We ran HSE06 on a fluorine dopant on an oxygen site paired with a lanthanum dopant on a hafnium site in o-HfO2 (No. 29) (charge -1, spin 1/2, on the O site with 3 Hf at a mean 2.10 Å, about C1 symmetry, nucleus: O with 4 Hf at 2.12 to 2.22 Å, 2.12 Å from the atom with the most spin) (remark: this charge is never the stable one; the electron may be partly the host's own) and found that its Fermi contact hyperfine coupling a_iso of ¹⁷O is -10.7 MHz, its anisotropic ¹⁷O hyperfine coupling constant b (A∥ = a + 2b) is -7.41 MHz, its ¹⁷O quadrupole coupling constant is 0.86 MHz, its quadrupole asymmetry parameter is 0.87, its integrated spin magnetization in the atom's Voronoi volume is 0.096 electrons and its PAW-sphere s spin population of the atom is 0.001 electrons.